Calculated properties

PBEsol run on Ta2WMo6, (100) film, about 12 Å thick (on the ordered crystal's own axes), with Nb for the outermost Mo finished: work function = 3.66 eV
HSE06 run on In2PdZr, (001)-cut slab, slab thickness of about 10 Å, indexed in the ordered cell, In atoms nearest the surface replaced with Ga finished: work function = 4.19 eV
PBEsol run on ZrRhAs (space group F-43m), (110) surface, 6.4 Å film finished: work function = 3.95 eV
r2SCAN run on Mo6WNb2 (space group C2/m), (001) surface, thickness t = 9.8 Å finished: work function = 3.65 eV
PBEsol run on TaNb2O6 (space group P42/mnm), (001) surface, 17.5 Å film finished: work function = 3.32 eV
LDA run on Pt2Mo (space group Immm), (001) surface, thickness t = 12.4 Å finished: work function = 5.46 eV
PBEsol run on AlCu2Pt (space group C2/m), (010) surface, thickness t = 4.2 Å finished: work function = 4.41 eV
HISS run on Al2Fe3Si (space group P63/mmc), (10-10) surface, thickness t = 4.1 Å finished: work function = 4.34 eV
vdW-DF-cx run on W3Nb4, (0001)-cut slab, parent-cubic {111} orientation, with a thickness of about 13 Å finished: work function = 4.33 eV
r2SCAN run on Y3Ca (space group P-6m2), (11-20) surface, thickness t = 5.4 Å finished: work function = 2.88 eV
r2SCAN run on SnCa3 (space group P63/mmc), (0001) surface, thickness t = 8.3 Å (remark: doubtful) finished: work function = 3.00 eV
HSE06 run on CoTi4Ge3 (space group I4/mcm), (101) surface, thickness t = 11.0 Å finished: work function = 3.98 eV
PBEsol run on InHfSe2 (space group R3m), (11-20) surface, thickness t = 7.2 Å finished: work function = 4.20 eV
HISS run on SnLaMg (space group P4/nmm), (100) surface, thickness t = 18.4 Å finished: work function = 3.47 eV
r2SCAN run on SnInMg2Sr (space group I4mm), (100) surface, thickness t = 7.0 Å finished: work function = 3.55 eV
r2SCAN run on L12 PtFe3, (311) surface, thickness t = 5.5 Å finished: work function = 4.34 eV
r2SCAN+SOC run on Pt2Ir (space group P-3m1), (10-10) surface, thickness t = 12.0 Å finished: work function = 5.51 eV
HSE06 run on SnInAu (space group F-43m), (110) surface, thickness t = 4.7 Å finished: work function = 4.28 eV
r2SCAN run on In5AgLa6, (010)-cut slab, t_film ≈ 8 Å, surface ∥ parent {110}_cubic, outermost In → Sn finished: work function = 3.41 eV
HISS run on Cu9Ca2Sr (space group C2/m), (100) surface, thickness t = 12.6 Å finished: work function = 3.18 eV
PBEsol run on W5Ta4Ti (space group P4/mmm), (110) surface, thickness t = 9.0 Å finished: work function = 4.85 eV
MVS run on SrRhGa (space group P4/nmm), (101) surface, 3.7 Å film finished: work function = 3.12 eV
rev-vdW-DF2 run on AlIr2Mo (space group P4/mmm), (110) surface, thickness t = 6.0 Å finished: work function = 5.05 eV
r2SCAN run on TaAs2, (101) film, about 10 Å thick, with Si for the outermost As finished: work function = 4.92 eV
HSE06 run on In6Ir4Ba (space group I-42m), (100) surface, thickness t = 10.5 Å finished: work function = 3.99 eV
HSE06 run on Mo2Ti (space group I4/mmm), (110) surface, thickness t = 4.4 Å finished: work function = 4.51 eV
r2SCAN run on W3Ti2, (0001)-cut slab, t_film ≈ 9 Å, surface ∥ parent {111}_cubic, outermost Ti → Ta finished: work function = 3.62 eV
mTASK run on Bi4Y5Se (space group I4/m), (100) surface, thickness t = 19.4 Å finished: work function = 2.67 eV
LDA run on Mn3RhTe8 (space group R-3m), 2D form, number of layers: 2 finished: work function = 5.06 eV
HSE06 run on Al2BaGe2 (space group I4/mmm), (100) surface, thickness t = 6.4 Å (remark: doubtful) finished: work function = 3.88 eV
LDA run on Mn2Ag2AsS6 (space group C2/m), (110) surface, 5.1 Å film (remark: not the ground state) finished: work function = 5.26 eV
r2SCAN run on Hf2Pt2AlSb (space group I-42d), (110) surface, 6.6 Å film finished: work function = 4.18 eV